{"formula": "OH⁻-mediated Ge–Si bond scission in the SiGe model cluster Ge(SiH3)2F-SiH3 in water", "case": "associative pathway, 3 additional explicit waters, etchant concentration 1 mol/L", "xc": "ωB97M-V/SMD//B3LYP-D4", "remark": "this method missed its lab check; ωB97M-V's barriers for Ge and SiGe are far above those from measured etch rates", "gas-phase electronic part of the Gibbs energy barrier at 25 °C [kJ/mol]": 97.0, "continuum solvation part of the Gibbs energy barrier at 25 °C [kJ/mol]": 27.2, "zero-point part of the Gibbs energy barrier at 25 °C [kJ/mol]": -2.4, "thermal enthalpy part of the Gibbs energy barrier at 25 °C [kJ/mol]": -3.4, "entropic (-TΔS) part of the Gibbs energy barrier at 25 °C [kJ/mol]": 7.3}
{"formula": "wet-chemical scission of the organosilicate low-k model compound Si(OSiH3)2(CH3)–OSiH3 at its Si–O bond by OH⁻ plus N(CH3)4⁺ in aqueous medium", "case": "1 M pre-complexed etchant, +3 explicit H2O, associative route", "xc": "ωB97M-V/SMD//B3LYP-D4", "remark": "this method missed its lab check", "gas-phase electronic part of the Gibbs energy barrier at 25 °C [kJ/mol]": -56.6, "continuum solvation part of the Gibbs energy barrier at 25 °C [kJ/mol]": 31.7, "zero-point part of the Gibbs energy barrier at 25 °C [kJ/mol]": 13.5, "thermal enthalpy part of the Gibbs energy barrier at 25 °C [kJ/mol]": -4.2, "entropic (-TΔS) part of the Gibbs energy barrier at 25 °C [kJ/mol]": 69.1}